At the PBE+D3(BJ) level, orthorhombic YLaO2I2 (Imma, #74) (remark: doubtful) shows a harmonic mean of the directional hole effective masses of 0.627 m₀.